First-principles data

According to rev-vdW-DF2, SiCl4 adsorbate on Ru/Si-terminated RuSi(110) in the CsCl structure has a longest chlorine-silicon bond length in the adsorbate of 2.05 Å.